When the Ho6BiO12(21-31) surface in R-3 is calculated with r²SCAN, the surface energy σ is 1.0 J/m2.
When the (121) surface of Ba5SbI4 in I4/m is calculated with r²SCAN, the surface energy σ is 0.3 J/m2.
When the Nd5GeSe4(100) surface in I4/m is calculated with r²SCAN, the surface energy σ is 0.8 J/m2.
When the In2MoO6(110) surface in P42/mnm is calculated with r2SCAN+rVV10, the surface energy σ is 1.0 J/m2.
When the AgZnInSe3(106) surface in I-42d is calculated with r²SCAN, the surface energy σ is 0.4 J/m2.
When the (10-14) surface of AuSb3 in R-3m is calculated with r2SCAN+rVV10, the surface energy σ is 0.5 J/m2.
We ran r2SCAN+rVV10 on the 3R-moly disulfide(11-20) surface and found that its surface energy σ is 2.1 J/m2.
When the Cu3Au-type Zr3In(211) surface is calculated with r²SCAN, the surface energy σ is 1.8 J/m2.